{"formula": "Ti4MoCo3", "sg": "P4/mmm", "case": "(110) surface, 10.7 Å film", "xc": "vdW-DF-C09", "electron work function [eV]": 3.9}
{"formula": "Ti3NbC2N2", "sg": "Cmmm", "case": "neutral Ti vacancy (next to 2 C and 4 N), 32-atom cell", "xc": "r²SCAN+SOC", "electronic DOS in a window of about ±0.4 eV centered on the Fermi energy [states/eV per atom]": 0.286}